When oxygen vacancy with 2 incorporated hydrogen atoms near the interface of monoclinic HfO<sub>2</sub>(001) on amorphous SiO<sub>2</sub> (within monoclinic HfO<sub>2</sub>, 1.5 Å away from interface no. 1) is calculated with HISS (remark: one site in one model; a lower state of another sort isn't counted; not checked against measurements), the binding energy (positive if bound) relative to 2 free H atoms (charge +2 before and after) is 6.33 eV and the binding energy (positive if bound) relative to 2 free H atoms (Fermi level at mid-gap of monoclinic HfO2) is 6.33 eV.
We ran r2SCAN meta-GGA on a near-interface O vacancy complexed with 2 H atoms at Al<sub>2</sub>O<sub>3</sub>/GaN(0001) (interface 1 between GaN (Ga face, (0001)) and amorphous Al<sub>2</sub>O<sub>3</sub>, 1.1 Å into the Al<sub>2</sub>O<sub>3</sub>) (remark: one site in one model; includes a wider rearrangement of the stack; a lower structure may be missing; the passivant doesn't stay bonded at the defect; not checked against measurements) and found that its binding energy (positive if bound) relative to 2 free H atoms (Fermi level at the VBM of GaN) is 5.58 eV.
We ran HISS on the near-interface V_Si-2H complex at SiO<sub>2</sub> on Si(001), model 2 (2.7 Å on the silicon side of interface no. 1) (remark: one site in one model; includes a wider rearrangement of the stack; not checked against measurements) and found that its binding energy (positive if bound) relative to 2 free H atoms (charge 0 before and after) is 6.32 eV, its binding energy (positive if bound) relative to 2 free H atoms (Fermi level at the VBM of Si) is 5.92 eV, its binding energy (positive if bound) relative to 2 free H atoms (Fermi level at mid-gap of Si) is 6.32 eV and its binding energy (positive if bound) relative to 2 free H atoms (Fermi level at the CBM of Si) is 5.71 eV.
We ran HISS on V_O + 2 H near the amorphous SiO<sub>2</sub>/amorphous InGaZnO<sub>4</sub> interface, model 2 (d<sub>int</sub> = 3.2 Å (in a-InGaZnO<sub>4</sub>, from interface #1)) (remark: one site in one model; the defect moves or rebonds away from this site; a lower state of another sort isn't counted; an unsure charge correction; a lower structure may be missing; the passivant doesn't stay bonded at the defect; not checked against measurements) and found that its binding energy (positive if bound) relative to 2 free H atoms (Fermi level at the VBM of amorphous InGaZnO4) is 11.52 eV and its binding energy (positive if bound) relative to 2 free H atoms (Fermi level at mid-gap of amorphous InGaZnO4) is 7.97 eV.
When an O vacancy with added 2 H near the interface of La-doped HfO2/SiO2 on Si(001) (0.2 Å into amorphous HfO<sub>2</sub> from interface 2, the first SiO<sub>2</sub>/HfO<sub>2</sub> interface) is calculated with r2SCAN meta-GGA (remark: one site in one model; includes a wider rearrangement of the stack; a lower structure may be missing; the passivant doesn't stay bonded at the defect; its depth differs with its charge; not checked against measurements), the binding energy (positive if bound) relative to 2 free H atoms (Fermi level at the VBM of Si) is 4.43 eV.
We ran r2SCAN meta-GGA on a near-interface O vacancy complexed with 2 H atoms at Al<sub>2</sub>O<sub>3</sub>/Al<sub>0.25</sub>Ga<sub>0.75</sub>N(0001) (interface 1 between Al<sub>0.25</sub>Ga<sub>0.75</sub>N (Ga face, (0001)) and amorphous Al<sub>2</sub>O<sub>3</sub>, 0.8 Å into the Al<sub>2</sub>O<sub>3</sub>) (remark: one site in one model; not checked against measurements) and found that its binding energy (positive if bound) relative to 2 free H atoms (charge 0 before and after) is 4.68 eV and its binding energy (positive if bound) relative to 2 free H atoms (Fermi level at the CBM of Al0.25Ga0.75N) is 4.68 eV.